cupric chromate (space group Imma) by DFT-HSE06 => calculated bandgap 2.98 eV
Yb$_2$ZnOsO$_6$ (space group C2/m) by DFT-r2SCAN => slope of ln(magnetic moment) vs. ln(volume) 0.12, hydrostatic bulk modulus 158 GPa
C$_{24}$H$_{28}$Co$_2$ (space group P$\bar{1}$) by DFT-HSE06 => calculated bandgap 2.60 eV
C$_{12}$H$_{19}$BiCl$_2$N$_2$ (space group P$\bar{1}$) by r2SCAN+rVV10 shifted to the HSE06 gap => n(0) 1.78, electronic contribution to the dielectric constant 3.16, index of refraction at 589 nm 1.82, long-wavelength birefringence 0.108, Δn(589 nm) 0.122, Abbe number 25